DFT results

- CdTiO$_{2}$S [P4/mmm]: RPBE K$_{0}$ 109 GPa
- NaTa2O5 [Cmmm]: MACE-MPA-0 (machine-learned potential) K$_{0}$ 175 GPa
- AlN [Fm$\bar{3}$m], pressurized to 10 GPa: PW91 K$_{0}$ 294 GPa; vs experiment: AlN (rocksalt, Fm-3m) at ambient pressure: bulk modulus 221 GPa
- FePtNi$_{2}$ [Fm$\bar{3}$m]: EAM (force field) K$_{0}$ 206 GPa
- Al3Ga2P3As2 [R3m]: PET-OMat-S (machine-learned potential) K$_{0}$ 73 GPa
- In4TeSe2S [P3m1]: PET-MAD-S 1.6+D3(BJ) (machine-learned potential) K$_{0}$ 28 GPa
- In$_{2}$AlP$_{2}$As [P3m1]: SevenNet-0 (machine-learned potential) K$_{0}$ 55 GPa
- ordered In$_{0.75}$Ga$_{0.25}$As [P$\bar{4}$3m]: PBE K$_{0}$ 51 GPa
- MnFeNi$_{6}$ [P4/mmm]: PET-OMat-S (machine-learned potential) K$_{0}$ 180 GPa
- B1 ZrC: r²SCAN K$_{0}$ 231 GPa; vs experiment: bulk modulus 220 GPa (single crystal, 298 K)
- HfVTiN$_{3}$ [P$\bar{3}$m1], P$\bar{3}$m1 chemical order, 33% hetero-pairs: PET-OMat-S (machine-learned potential) K$_{0}$ 247 GPa
- GeSc2Te4 [I-4m2]: PBEsol K$_{0}$ 53 GPa
- ordered In$_{0.5}$Ga$_{0.5}$Sb [R$\bar{3}$m]: PBE K$_{0}$ 51 GPa
- TaZrC [P3m1]: PET-OMat-S (machine-learned potential) K$_{0}$ 167 GPa
- α-GaN: PET-MAD-S 1.6 (machine-learned potential) K$_{0}$ 189 GPa; vs experiment: bulk modulus 188 GPa (hexagonal)
- CsGeFI$_{2}$ [P4/mmm]: r²SCAN K$_{0}$ 28 GPa